Simulation summary

Crystal; Space group; System; Functional; Remark; Result
amorphous-phase InGaZnO4; -; "In atom (with a share of the trapped electrons; neighbours O at 2.11, 2.15, 2.18, 2.35 and 2.38 Å; nearest metal Zn at 2.71 Å; 1.97 Å from the defect) at an O vacancy (charge 0; the missing O was bonded to 3 In and 1 Zn; nearest metals Zn at 1.6 Å, In at 2.0 Å, In at 2.3 Å, In at 2.5 Å and Zn at 3.0 Å)"; HSE06 on r2SCAN geometries; "such values missed their lab check, which had only other elements; a learned potential made the glass"; "¹¹⁵In NMR quadrupolar coupling parameter C_Q -151 MHz; electric field gradient asymmetry parameter 0.57"
amorphous In-Ga-Zn-O (In:Ga:Zn = 5:1:6); -; "O atom (bonded to 4 Zn; 3.60 Å from the defect) at interstitial H (charge -1; as a hydroxyl; nearest metals Zn at 2.3 Å, Zn at 2.3 Å, Zn at 2.5 Å, In at 2.6 Å and Ga at 2.7 Å)"; r2SCAN meta-GGA; "not checked against measurements; a learned potential made the glass; it may ionize in a larger cell; metals trap two of the electrons, and in HSE06 such forms are almost never as stable as charge +1; includes a lasting rearrangement of the glass; without the cell's charged background, about 0.2 eV higher per unit of positive charge; with the core hole its sign may differ"; "initial-state oxygen 1s core-electron binding energy minus its mean value in the film without defects -0.04 eV; initial-state O 1s core-level shift (CLS) from the same atom's binding energy in the pristine structure -0.09 eV"
amorphous In-Ga oxide (In:Ga = 1:2); -; "In atom (with a share of the trapped electrons; neighbours O at 2.11, 2.14, 2.14 and 2.60 Å; nearest metal In at 2.75 Å; 3.91 Å from the defect) at an O vacancy holding one H (charge -1; as H on metal; the missing O was bonded to 4 Ga; nearest metals Ga at 1.7 Å, Ga at 2.0 Å, Ga at 2.2 Å, Ga at 2.2 Å and Ga at 3.3 Å)"; HSE06 ΔSCF on r2SCAN geometries; "not checked against measurements; a learned potential made the glass; it may ionize in a larger cell; metals trap two of the electrons, and in HSE06 such forms are almost never as stable as charge +1; without the cell's charged background, about 0.2 eV higher per unit of positive charge"; ΔBE(In 3d) relative to the In mean in the defect-free film -1.02 eV
Ti; P63/mmc, hexagonal; one boron atom captured by a single vacancy, 12-fold Ti-coordinated B, including the cost of creating the vacancy, α-rhombohedral B reference state; PBEsol on rescaled r2SCAN geometries; not checked against measurements; solution energy without ZPE correction 0.67 eV